CdSc2SnO6 [R3], +1% uniaxial strain along [0001], other dimensions held | PBEsol | median energy of optical transitions 7.372 eV | ΔE vs. the undeformed cell 0.662 meV per atom | axial stress under uniaxial loading (tensile positive) 2.186 GPa
monoclinic Rb2PbI4 (rubidium lead iodide) [C2/m] | r²SCAN | directionally averaged hole effective mass (harmonic mean) 1.358 m_e